Simulation summary

SrCa2Au2 (space group Cmc21) | r²SCAN | formation energy -0.7 eV per atom
Ga2FeSc (space group Pnma, #62) | r²SCAN | formation energy -0.4 eV per atom